- amorphous mixed oxide of indium, gallium and zinc in the atomic proportions 2:3:1, O atom (of a hydroxyl; neighbours Ga at 1.85 Å (which has 4 O), In at 2.21 Å (6 O); H at 1.000 Å; 1.0 Å from the defect) at interstitial H (charge +1; as a hydroxyl; nearest metals Ga at 2.4 Å, In at 2.6 Å, In at 2.9 Å, Zn at 3.0 Å and Ga at 3.1 Å): LAK on r2SCAN geometries (remark: such values missed their lab check; a learned potential made the glass; includes a lasting rearrangement of the glass) ¹⁷O NMR quadrupolar coupling parameter C_Q 6.37 MHz, EFG asymmetry parameter η 0.49
- HF2⁻-mediated Ga–O bond scission in the Ga2O3 model cluster Ga(OH)F(H2O)-OGa(OH)2(H2O) in water, 3 further explicit waters, etchant at 1 mol/L, a path on which the metal first binds the new group: r2SCAN-D4/SMD//B3LYP-D4 (remark: this method missed its lab check; includes the metal's uptake of water; the metal may hold too few waters; forms with a further bridge, which can be much lower, were left out) ΔG of the product complex vs. separated reactants (25 °C) -46.2 kJ/mol
- uncovered (110) face of tungsten, O atom (bonded to C, and to W of the surface) of intact adsorbed CO2, coverage 0.88 per nm²: r2SCAN ΔSCF on r2SCAN+rVV10 geometries (remark: its lab check passed, but had no case like this; at best metastable, as a reacted form is lower) O 1s core-level binding energy (CLBE, Fermi-level reference, aligned to one measured peak) 530.66 eV
- amorphous SiO2 with 4.1 OH per nm², reaction O-H* + O-Hf(MeCp)2(OMe)* → (O)2Hf(MeCp)2* + MeOH (later ligand exchange; following O-H* + Hf(MeCp)2Me(OMe) → O-Hf(MeCp)2(OMe)* + CH4; the grafted Hf is bonded to one O of the surface), 1.45 nm² cell: RPBE//r2SCAN+rVV10 (remark: r2SCAN+rVV10 missed its lab check on barriers; one patch of a glass that a learned potential made) activation energy 1.19 eV, Ea,rev (from adsorbed products) 0.24 eV, overall kinetic barrier for reaction and desorption (largest cumulative climb between any state and a later one) 1.19 eV
- amorphous mixed oxide of indium, gallium and zinc in the atomic proportions 5:1:3, O atom (neighbours Ga at 1.83 Å (which has 5 O), In at 2.10 Å (5 O), In at 2.16 Å (4 O); 3.34 Å from the defect) at an O vacancy (charge 0; the missing O was bonded to 3 In and 1 Zn; nearest metals In at 1.7 Å, In at 1.8 Å, In at 2.7 Å, Zn at 2.7 Å and In at 3.6 Å): r2SCAN with a full core hole (remark: such values missed their lab check; a learned potential made the glass) chemical shift of the O K absorption edge onset vs. the same atom with the defect absent -0.27 eV, O K-edge XAS centroid shift vs. the same atom in the defect-free structure 0.02 eV
- amorphous In-Zn mixed oxide with a molar In-to-Zn ratio of 1:2, O atom (bonded to 2 In and 2 Zn; 3.80 Å from the defect) at interstitial H (charge +1; as a hydroxyl; nearest metals Zn at 2.4 Å, Zn at 2.6 Å, Zn at 2.6 Å, In at 2.7 Å and In at 2.8 Å): r2SCAN meta-GGA (remark: such values missed their lab check; a learned potential made the glass) ¹⁷O NMR quadrupolar coupling parameter C_Q -3.73 MHz, EFG asymmetry parameter η 0.69
- wurtzite GaN with Gd on 16.7% of the cation sites, (0001) film at -3% biaxial strain, one quasi-random Ga40Gd8N48 cell: DFT-LDA (remark: not checked against measurements) electromechanical coupling coefficient k_t² 0.9 %
- H-passivated Si(001)-(2×1) with +3.0% biaxial in-plane strain, reaction PH3(g) + H* → PH2* + H2(g) (exchange with a surface group; the two bonds swap partners) at a surface Si atom, 2.51 nm² cell: transition-state theory on ωB97M-V//r2SCAN+rVV10 (remark: not checked against measurements) lg(r/s⁻¹) per free surface site, gas → TS, 1 Torr, 400 °C -14.2, lg(r/s⁻¹) per free surface site, gas → TS, 1 Torr, 600 °C -10.2, lg(r/s⁻¹) per free surface site, gas → TS, 1 Torr, 800 °C -7.6, lg(r/s⁻¹) per free surface site, gas → TS, 1 Torr, 1000 °C -5.9, common logarithm of the rate constant in s⁻¹ for the adsorbed reactant to cross the barrier at 400 °C -7.0, common logarithm of the rate constant in s⁻¹ for the adsorbed reactant to cross the barrier at 600 °C -2.6
- HF on Al/Rh-terminated RhAl(110): r2SCAN+rVV10//rev-vdW-DF2 (remark: the same calculation in rev-vdW-DF2 missed its lab check) adsorption energy E_ads (negative = bound) -0.26 eV
- antipolar orthorhombic (Pbca) ZrO2 with Si on 12.5% of the cation sites, with the dopants clustered on neighbouring sites, stress-free, Zr28Si4O64 cell: r2SCAN+rVV10 average Bader charge per Si atom 3.30 e, average Bader charge per Zr atom 2.69 e, average Bader charge per O atom -1.38 e
- HCl-covered InP(110) (6.1 HCl/nm², initially bare), 1.47 nm² cell: HSE06//r2SCAN+rVV10 (remark: a rebuilt layer, which a real surface needn't reach; r2SCAN+rVV10 missed its lab check on level shifts) Ev of the slab's upper half relative to E_vac -6.83 eV, LUMO energy of the top half of the slab with respect to the vacuum level -4.61 eV
- Sc-substituted AlN in the layered hexagonal phase, kept flat, with Sc at 16.7% cation-site occupancy, stress-free, one quasi-random Al40Sc8N48 cell: r2SCAN+rVV10 lattice parameter a 3.359 angstrom, c-axis lattice parameter 4.212 angstrom
- Cu self-diffusion along the coincidence interface of Cu(111) with W(110), matched at 10:8 surface cells, rotated by 5.3°, W strained by -0.3% and -2.3%: RPBE (remark: the same calculation in r2SCAN missed its lab check; an idealized interface) formation energy of a Cu vacancy, E_f^vac 0.92 eV, self-interstitial formation energy in Cu 2.14 eV
- gaseous MoCl5(AsH3)⁻, triplet, anion of: (arsine)pentachloromolybdenum: ωB97X-D3(BJ) θ_max(Cl–Mo–Cl) 171 deg
- the reaction HCOOH* → HCOO* + H* on Ru(0001) precovered with 9.8 CO per nm², 1.02 nm² cell: rev-vdW-DF2 (remark: not checked against measurements) energy of reaction with all species adsorbed separately -0.42 eV
- third transition state in the aqueous oxidation of the Ge-Si bond of Ge(SiH3)F2-SiH3 (a cluster model of SiGe) by peracetic acid, 3 further explicit waters, etchant at 1 mol/L, multistep oxidation; at this point: Ge-O forms, O-O breaks and H transfer: ωB97M-V/SMD//B3LYP-D4 Wiberg bond index of the Ge–Si bond to the leaving group 0.20, intrinsic atomic orbital (IAO) charge on the Ge center 0.62 e, IAO-derived partial atomic charge on the Si being displaced 0.91 e, Wiberg bond order (WBO) of the forming germanium–oxygen bond 0.08
- gaseous MoH(OSi(NH2)3)Cp2: ωB97X-D3(BJ) net dipole moment 2.77 D
- isolated Pb atom on substrate-free 1H-WS2 single layer with a through-thickness S divacancy, one S atom missing from each face at the same lateral site: r2SCAN+rVV10 (remark: not checked against measurements) out-of-plane migration barrier through the layer from the landing site 5.41 eV
- gas-phase ion-pair formation e⁻ + InMe2(NSi2H6) → InMe(NSi2H6)⁺ + CH3⁻ + e⁻: B2GP-PLYP-D3(BJ)//ωB97X-D3(BJ) (remark: not checked against measurements) thermodynamic energy threshold E_thr at 0 K 8.97 eV
- Y adsorbed on free-standing single-layer 2H-MoSe2: r2SCAN+rVV10 (remark: a further charge may be stable) equilibrium charge state at midgap 1 e
- gaseous Ru(CO)(N2), name: carbonyl(dinitrogen)ruthenium: ωB97M-V//ωB97X-D3(BJ) (remark: the singlet is spin-contaminated, so the true gap is probably about twice this) E(singlet) − E(triplet) 0.30 eV
- sapphire (Al2O3), C_{i}, net spin 0 μB at charge +2 and 1 μB at charge +1, in a metastable form at charge +2: DD-r2SCAN (remark: the same atoms are lower as another defect; one charge is never the lowest (negative U); such values missed their lab check) vertical photoionization energy for electron emission from charge state +1 7.16 eV, vertical emission energy for radiative hole capture at charge state +1 2.99 eV
- AlN constrained to the flat-layered hexagonal structure with Y (16.7% of total cations) progressively filling consecutive cation layers stacked along [0001], stress-free, Al40Y8N48 cell: r2SCAN+rVV10 average Bader charge per Al atom 2.50 e, average Bader charge per Y atom 1.95 e, average Bader charge per N atom -2.41 e
- MnP-type NiSi (Pnma), N_{Si}: r2SCAN meta-GGA (remark: not checked against measurements) lowest principal elastic dipole moment (positive sign: defect expands the lattice) -7.8 eV, P2, elastic dipole tensor eigenvalue with P1 ≤ P2 ≤ P3 (positive for expansion) -6.3 eV, elastic dipole tensor, max. principal value (> 0 for expansion) -0.3 eV